First-principles data

Cs3NaOs2O8 (P-3m1); r2SCAN meta-GGA; nearest neighbours (Os–O) 1.77 Å; nearest neighbours (Na–O) 2.51 Å; nearest neighbours (Cs–O) 2.93 Å
HfTi2Ni3PdAs4 (Pm); r2SCAN meta-GGA; nearest neighbours (Ni–As) 2.33 Å; nearest neighbours (Pd–As) 2.44 Å; nearest neighbours (Ti–As) 2.51 Å; nearest neighbours (Hf–As) 2.69 Å